{"formula": "a-HfO₂ slab with 6.7 surface OH per nm²", "case": "reaction O-H* + ZnEt2 → O-ZnEt* + C2H6 (ZnEt2 = diethylzinc) at a full inhibitor layer of butanethiol (bound by BuSH + OH* → C4H9S* + H2O; 3.3 per nm²), 10 Pa gas pressure, 1.19 nm² cell", "xc": "transition-state theory on HSE06-D3(BJ)//r²SCAN+rVV10", "remark": "not checked against measurements; one patch of a glass that a learned potential made; with estimated vibrations", "log10 of the net rate per site in s⁻¹, ignoring competing reactions (150 °C)": 1.8, "log10 of the net rate per site in s⁻¹, ignoring competing reactions (250 °C)": 1.2, "log10 of the net rate per site in s⁻¹, ignoring competing reactions (350 °C)": 0.8}
{"formula": "bare TiN(100)", "case": "reaction Ru(tmm)(CO)3 → Ru(tmm)(CO)2* + CO* (Ru(tmm)(CO)3 = tricarbonyl(trimethylenemethane)ruthenium) at a full inhibitor layer of acetone (bound by acetone → C3H5O* + ½ H2; 3.4 per nm²), 1.78 nm² cell, gas at 10 Pa", "xc": "transition-state theory on optB88-vdW//r²SCAN+rVV10", "remark": "not checked against measurements; from a constrained structure, not a true saddle; its electronic state is in doubt; other bonds change too; the product can fall back, so it assumes a further step that takes 1 s; with estimated vibrations", "log10 of the net rate per site in s⁻¹, ignoring competing reactions (150 °C)": -17.4, "log10 of the net rate per site in s⁻¹, ignoring competing reactions (250 °C)": -16.7, "log10 of the net rate per site in s⁻¹, ignoring competing reactions (350 °C)": -16.1}
{"formula": "clean Cu(111)", "case": "reaction Ru(EtCp)2 → Ru(EtCp)* + EtCp* (Ru(EtCp)2 = bis(ethylcyclopentadienyl)ruthenium) at a full inhibitor layer of (dimethylamino)dimethyl(octyl)silane (bound by SiMe2(nOct)(NMe2) → SiC12H28N* + ½ H2; 1.3 per nm²), 10 Pa gas pressure, 1.48 nm² cell", "xc": "transition-state theory on optB88-vdW//r²SCAN+rVV10", "remark": "not checked against measurements; a surface atom is drawn up, over an unknown barrier; from a constrained structure, not a true saddle; the final products' energy is unknown; with estimated vibrations", "log10 of the net rate per site in s⁻¹, ignoring competing reactions (150 °C)": -29.1, "log10 of the net rate per site in s⁻¹, ignoring competing reactions (250 °C)": -23.6, "log10 of the net rate per site in s⁻¹, ignoring competing reactions (350 °C)": -19.9}
{"formula": "Ge(100)-(2×1), with one H on each dimer atom", "case": "reaction Ge-H* + MoF6 → Ge-F* + MoHF5, 1.28 nm² cell, gas at 10 Pa", "xc": "transition-state theory on r²SCAN+rVV10", "remark": "this method missed its lab check on sticking probabilities; a higher saddle may lie on the way; an electron probably moves on adsorption; the path was followed in a higher electronic state", "log10 of the net rate per site in s⁻¹, ignoring competing reactions (150 °C)": -5.8, "log10 of the net rate per site in s⁻¹, ignoring competing reactions (250 °C)": -3.9, "log10 of the net rate per site in s⁻¹, ignoring competing reactions (350 °C)": -2.9, "log10 of the net rate per site in s⁻¹, ignoring competing reactions (450 °C)": -2.4}